TiVW$_2$C$_4$ (R$\bar{3}$m) was studied in r²SCAN, where its enthalpy of formation equals -0.42 eV per atom.

Within r²SCAN+rVV10, Rb$_3$NbTeS$_3$ (P1) is found to have an enthalpy of formation of -1.33 eV per atom.

La$_3$As$_5$O$_{12}$ (R3) was studied in HSE, where its enthalpy of formation equals -2.18 eV per atom.

CsSeS (P21/c) was studied in r²SCAN+rVV10, where its enthalpy of formation equals -0.83 eV per atom.